Simulation summary

formula, symmetry, case, theory, remark, substitution energy E_sub [eV]
monoclinic Ti6N (titanium nitride), C2/m, "point defect Hf_Ti, 1 in 24", SevenNet-0 (machine-learned potential), -, 0.10
tetragonal MgCdZn6S8 (magnesium cadmium zinc sulfide), P-42m, "point defect In_Zn (site 1 of 3), 1 in 12", r²SCAN+rVV10, -, 1.81
monoclinic Sn5Ge3Si4, Pm, "point defect Ga_Si (next to 2 Ge and 2 Si), 1 in 8", r2SCAN meta-GGA, -, -0.32
hexagonal TaVGe (tantalum vanadium germanide), P-62m, "point defect Sn_V, 1 in 9", vdW-DF2, doubtful: it includes the strain energy of another functional's geometry, 2.98